r2SCAN+rVV10 gives HF/hydroxylated m-ZrO2(001), θ(HF) = 7.5 nm⁻², bridging OH before adsorption 7.5 nm⁻² (periodic surface cell, 1.07 nm² in area) (remark: a rebuilt layer, which a real surface needn't reach) a mean Bader charge before the modification (surface O bonded to 1 H of the added atoms) of -1.28 e, a mean Bader charge after the modification (surface O bonded to 1 H of the added atoms) of -1.26 e, a mean length of the intact back bonds to Zr before the modification (surface O bonded to 1 H of the added atoms) of 2.060 Å and a mean length of the intact back bonds to Zr after the modification (surface O bonded to 1 H of the added atoms) of 2.238 Å.

PBE0-D3(BJ) on r2SCAN+rVV10 geometries predicts that the reaction Te-O + NH3 → Te-NH2 + H-O of one molecule with one Te-O bond in a-TeO2 (at one 1.84 Å bond picked for a low transition state, with the attacked Te bonded to 4 O, and the leaving O to 1 Te) (remark: not checked against measurements; a learned potential made the glass) has an energy of the molecule beside the bond before it reacts (relative to the free gas and the empty glass) of 0.00 eV.

r2SCAN+rVV10//rev-vdW-DF2 gives the reaction Cu(P(CH3)3)(acac)* → Cu(CH3C(O)CHC(CH2)O)(P(CH3)3)* + H* on Al-terminated θ-CuAl2(001) precovered with 1.6 acac per nm² (1.83 nm² cell, acac: acetylacetonate) (remark: the same calculation in rev-vdW-DF2 missed its lab check on clean surfaces' barriers; the surface itself rearranges; an adsorbed state may be short-lived; it may split as it lands) an activation barrier from the adsorbed reactant of 1.71 eV.

rev-vdW-DF2 gives atomic H adsorbed on Al-terminated γ-TiAl(110) precovered with 21.2 F per nm² (1.37 nm² cell) (remark: this method missed its lab check on clean surfaces; the surface itself rearranges; the layer rearranges into a lower form than its reference; an adsorbed state may be short-lived; may include a further rebuilding of the surface; the layer is metastable) a formation energy (against H2(g)) of -0.21 eV and a change in adsorption energy from the clean surface (positive if weaker) of 0.36 eV.